Calculated properties

1. C12H8Cl2O9Pb2S2 (P-1): r²SCAN+rVV10 minimum Pb–O interatomic distance 2.36 Å
2. Zr$_{5}$Co$_{2}$Pd$_{2}$ (#64): r2SCAN meta-GGA Co–Co nearest-neighbor distance 2.44 Å, minimum Zr–Co interatomic distance 2.58 Å, minimum Zr–Pd interatomic distance 2.77 Å
3. Pd2PtSb4 (C2/m): r2SCAN meta-GGA minimum Pd–Sb interatomic distance 2.64 Å, minimum Pt–Sb interatomic distance 2.71 Å
4. Rb$_{3}$Mn$_{2}$InCl$_{9}$ (#164): r²SCAN+U+rVV10 minimum Mn–Cl interatomic distance 2.50 Å, minimum In–Cl interatomic distance 2.68 Å, minimum Rb–Cl interatomic distance 3.61 Å
5. CuNiS2 (Cmc21): r2SCAN meta-GGA minimum Cu–S interatomic distance 2.17 Å, minimum Ni–S interatomic distance 2.23 Å
6. orthorhombic CoLiRb2O4 (Fddd): r²SCAN+U minimum Co–O interatomic distance 1.73 Å, minimum Li–O interatomic distance 1.88 Å, minimum Rb–O interatomic distance 2.94 Å
7. NaTl$_{2}$InI$_{6}$ (#146): r²SCAN+rVV10 minimum In–I interatomic distance 2.92 Å, minimum Na–I interatomic distance 3.09 Å, minimum Tl–I interatomic distance 3.48 Å
8. ZrMoCr4 (F-43m): r2SCAN meta-GGA Cr–Cr nearest-neighbor distance 2.46 Å, minimum Mo–Cr interatomic distance 2.89 Å, minimum Zr–Cr interatomic distance 2.89 Å
9. TlNCl (Immm): r²SCAN+rVV10 N–N nearest-neighbor distance 1.09 Å, minimum Tl–Cl interatomic distance 2.91 Å
10. Ni$_{2}$RhTe$_{2}$ (#11): r2SCAN meta-GGA minimum Ni–Te interatomic distance 2.50 Å, minimum Rh–Te interatomic distance 2.57 Å
11. Sr2Rh5Sn4 (Fmmm): r2SCAN meta-GGA minimum Rh–Sn interatomic distance 2.58 Å, minimum Sr–Sn interatomic distance 3.44 Å
12. tricopper silicide (#194): r2SCAN meta-GGA minimum Cu–Si interatomic distance 2.31 Å